DFT results

a free-standing (001) film of 6 cation layers cut from polar orthorhombic (Pca21) Hf0.5Zr0.5O2, polar axis c, Hf and Zr in alternate planes, with 4 H2O taken up on each face and 1 × (H⁺ taken off on the positive face and H⁺ added on the negative face) per 26 Å² cell; r2SCAN+rVV10 (remark: the same calculation in HSE06 missed its lab check; some molecules are loosely bound and turn easily; sensitive to the arrangement of H; the k-mesh can miss a band edge); IP (bulk VBM, P⁺ surface) 6.57 eV; ionization energy from the bulk VBM at the negative polar surface 6.72 eV
unsupported 12-cation-layer HfO2 (110) slab cleaved from the monoclinic P21/c phase, clean surface; one-shot HSE06 on r2SCAN+rVV10 orbitals and geometries (remark: not checked against measurements; the k-mesh can miss a band edge); ionization energy averaged over both surfaces 6.83 eV; electron affinity E_vac − E_C (avg. of both sides) 1.51 eV; theoretical band gap (counting any surface states) 5.3 eV
a free-standing (001) film of 5 cation layers cut from polar orthorhombic (Pca21) ZrO2, polar axis c, bare, faces named by its polarization as cut; r2SCAN+rVV10 (remark: not checked against measurements; the film left that phase as it relaxed, and what it became depends on the search; the k-mesh can miss a band edge); ionization potential E_vac − E_VBM at the positively polarized surface 6.99 eV; IE of the P⁻ face 7.24 eV; EA of the positively polarized surface 3.39 eV; electron affinity of the negative polar surface 3.64 eV; theoretical band gap (counting any surface states) 3.6 eV